DFT results

PBEsol + Boltzmann transport with a constant relaxation time gives Ti₂GeC MAX phase (at the r2SCAN equilibrium geometry) (remark: the same calculation in r2SCAN missed its lab check on Hall coefficients for a constant mean free path; a component's sign depends on the scattering that is assumed) a 295 K ordinary Hall coeff. (low field, B along a, − for electrons, + for holes) of -3.81 ×10⁻¹⁰ m³/C, an ordinary Hall coefficient R0 in the low-field limit (T = 295 K, H ∥ c, negative for electrons) of -1.25 ×10⁻¹⁰ m³/C and an ordinary Hall coefficient R0 in the weak-field limit at 295 K, averaged over directions (negative for electron-like carriers) of -2.95 ×10⁻¹⁰ m³/C.

PBE0-D3(BJ)//ωB97X-D3(BJ) gives the gas-phase dissociative ionization e⁻ + Ta(NtBu)F2 → Ta(NtBu)F + F⁺ + 2 e⁻ (remark: not checked against measurements) a thermochemical onset at 0 K of 23.98 eV.

RPBE gives Pt at the Σ9 (114)[1-10] symmetric tilt grain boundary in bcc Mo (one solute atom per 0.84 nm²) (remark: only its sign in r2SCAN was checked against measurements) a solute-induced change in the work of separation per solute atom in the Rice-Wang model, solute staying where cleavage leaves it (negative = embrittling) of -0.44 eV.

r2SCAN + harmonic transition-state theory predicts that oxygen vacancy near the a-Al₂O₃/a-InGa₃Zn₂O₈ interface (6.7 Å into the amorphous InGa3Zn2O8 from interface 2, total charge +2, reaction: H in the O vacancy + H on a nearby anion → the vacancy + H2) (remark: one path at one site in one model; only H's modes are counted; no tunnelling; not checked against measurements) has a KIE (kH/kD) of the reverse reaction at 125 °C of 2.1 and a KIE (kH/kD) of the reverse reaction at 400 °C of 2.0.

r2SCAN+rVV10 gives the reaction O-H* + Mo(cht)(CO)3 → O-Mo(CO)3(cht·H)* (Mo(cht)(CO)3 = tricarbonyl(cycloheptatriene)molybdenum) on a-SiO₂ slab with 4.1 surface OH per nm² (supercell area of 1.45 nm²) (remark: one patch of a glass that a learned potential made; the slab has a lower form) a QTAIM charge of the reacting O atom at the transition state of -1.49 e, a QTAIM charge of the reacting H atom at the transition state of 0.34 e, a QTAIM charge of the reacting Mo atom at the transition state of 1.40 e and a QTAIM charge of the reacting C atom at the transition state of -0.23 e.

DFT (r2SCAN) predicts that a Ga atom (bonded to 4 O; 3.10 Å from the defect) at an O vacancy (charge +2; the missing O was bonded to 1 In, 1 Ga and 1 Zn; nearest metals In at 1.7 Å, Zn at 2.1 Å, Zn at 3.0 Å, Ga at 3.1 Å and Ga at 3.4 Å) in non-crystalline InGaZnO₄ (remark: such values missed their lab check; a learned potential made the glass; includes a lasting rearrangement of the glass) has a ⁷¹Ga quadrupole coupling C_Q (eQV_zz/h) of 28.6 MHz and an electric-field-gradient (EFG) asymmetry η of 0.26.

r2SCAN+rVV10 gives a substrate-free HfO₂ film 5 cation layers thick, cut parallel to the (111) plane of the monoclinic P21/c crystal (adsorbate density 3 HCl/49 Å² on each face) (remark: not checked against measurements; sensitive to the arrangement of H; the k-mesh can miss a band edge) an ionization energy of the surface with the higher vacuum level of 7.54 eV, an ionisation energy I measured to the lower of the slab's two vacuum levels of 7.49 eV, a depth of the conduction band minimum below the higher of the two surface vacuum levels of 3.51 eV, an EEA on the low-vacuum-level side of the slab of 3.46 eV and a calculated band gap (counting any surface states) of 4.03 eV.

ωB97M-V//ωB97X-D3(BJ) predicts that HfCl₄ + Si₂H₆ → Hf(SiH₃)Cl₃ + SiH₃Cl (silylation, gas phase) (remark: not checked against measurements) has a heat of reaction ΔH at 298 K of 108.9 kJ mol⁻¹, a ΔG_rxn (100 °C, 1 bar) of 102.4 kJ mol⁻¹, a ΔG_rxn (200 °C, 1 bar) of 101.3 kJ mol⁻¹, a ΔG_rxn (300 °C, 1 bar) of 100.3 kJ mol⁻¹ and a ΔG_rxn (400 °C, 1 bar) of 99.4 kJ mol⁻¹.